| Formula | Symmetry | System | Method | Remark | Result | experiment |
|---|---|---|---|---|---|---|
| ZrOs2Sn | Fm-3m | - | HSE06 | doubtful: it includes the strain energy of another functional's geometry | formation energy -0.46 eV/atom | - |
| ScPd2Ni | P4/mmm | no spin | BEEF-vdW | doubtful: it includes the strain energy of another functional's geometry | energy relative to the ferromagnetic start 1.68 meV per Ni atom | - |
| Ba2Sr4N3H3 | C2/m | +1.5% biaxial strain in the (010) plane | HSE06 | - | volume 21.2 Å³/atom | - |
| Pt5FeZn4 | P4/mmm | - | MS0 | - | magnetic moment 0.37 μB/atom | - |
| As2O3 | P63mc | - | HSE06 | - | calculated smallest direct gap 3.196 eV | As2O3 (monoclinic, P21/c): band gap = 4.0 eV |
| Mg2MnTeO6 | P1 | spins up-up-down | optB86b-vdW+U | - | magnetic moment 0.17 μB/atom | - |
| Ba2YAuO6 | P4/mmm | P4/mmm order with 33% unlike pairs | PET-OMAD-S (machine-learned potential) | - | energy relative to the Fm-3m order 173.4 meV/atom | - |
| Au2MoO4 | Fd-3m | - | LAK | - | hole mass (harmonic mean over directions) 2.741 m_e | - |
| Sc2AlGaN4 | Pm | at 10 GPa | r2SCAN | - | electron effective mass 0.65 m_e | - |
| GdCoPbSi2 | Aem2 | - | HISS | - | magnetic moment 1.37 μB/atom | - |
| MgTaCo2 | Fm-3m | - | EAM (force field) | - | longitudinal speed of sound in a polycrystal 4.539 km/s; transverse speed of sound in a polycrystal 2.012 km/s; elastic Debye temperature 272.7 K | - |
| Zr3TeSeS4 | - | two-dimensional crystal | LDA | - | calculated smallest direct gap 1.026 eV | - |
| SrFe2O6 | P-31m | - | PBEsol+DMFT | not the ground state | largest lasting moment of a d shell in the paramagnet 2.823 μB; largest instantaneous moment of a d shell 3.095 μB | - |
| NiPt2PdSi4 | Pm | - | r2SCAN | doubtful: it includes the strain energy of another functional's geometry | formation energy -0.58 eV/atom | - |
| Sr2HfTiO6 | P4mm | - | MACE-MPA-0 (machine-learned potential) | without LO-TO splitting | highest zone-center phonon 783 cm-1 | - |
| Mn2CoSi | F-43m | - | RPA@PBEsol | doubtful: it includes the strain energy of another functional's geometry | formation energy -0.29 eV/atom | - |
| Ta2S5 | Cmmm | - | PBEsol | - | bulk modulus 83 GPa | - |
| La2Mn2CGe2 | C2/m | - | PBEsol+DMFT | - | largest lasting moment of a d shell in the paramagnet 0.710 μB; largest instantaneous moment of a d shell 2.106 μB; mass enhancement of the quasiparticles 1.576 | - |
| Ruddlesden-Popper Ba2SnO4 | I4/mmm | - | r2SCAN | - | bulk modulus 110 GPa | - |
| ZnO | P3m1 | +1.2% biaxial strain in the (0001) plane | M08-HX | - | calculated smallest direct gap 5.862 eV; median energy of the optical transitions 14.61 eV | unstrained ZnO (wurtzite, P63mc): band gap = 3.2 eV |
| InGa6P7 | I-4m2 | - | TM | doubtful: it includes the strain energy of another functional's geometry | formation energy -0.33 eV/atom | - |
| C6Cl6 | P21/c | - | HSE06+D3 | - | density 1.902 g/cm³; mean distance to the nearest neighbour 1.547 Å; lattice constant a 8.281 Å; lattice constant b 5.184 Å; lattice constant c 12.28 Å; β of the conventional cell 109.3 ° | - |
| Cr2TaWN4 | P3 | - | r2SCAN | - | density of states within about 0.4 eV of the Fermi level 0.405 states/eV per atom; spin polarisation near the Fermi level 6.03 %; largest spin moment on one atom 1.856 μB | - |
| Si4CSn3 | Pmm2 | - | SCAN | doubtful: it includes the strain energy of another functional's geometry | formation energy 0.43 eV/atom | - |